M11-L gives Cu₂GeS₂Se in No. 44 a density of states within about 0.2 eV of the Fermi energy of 0.040 states/eV per atom.